DFT results

Calculations on an isolated sheet of trigonal Sn2GeSe6 (P-31m) (1L) with PBE+D3(BJ) yield an ionization potential (IP) of 5.82 eV.